First-principles data

Task: estimate the r2SCAN result for the magnesium–phosphorus complex (Mg(In)–P(In)) in cubic InP in F-43m, No. 216 (charge -1, atom: P with 3 In at 2.52 to 2.53 Å, 2.3 Å from the defect).
Answer: ground-state Bader charge of P -0.75 e and change in P Bader charge relative to the perfect crystal 0.07 e

Task: estimate the r2SCAN result for the nitrogen–hydrogen complex (N(P)–H(i)) in zinc-blende GaP (charge -1, atom: P with 4 Ga at 2.33 to 2.41 Å, 2.8 Å from the defect).
Answer: ground-state Bader charge of P -0.79 e and change in P Bader charge relative to the perfect crystal 0.01 e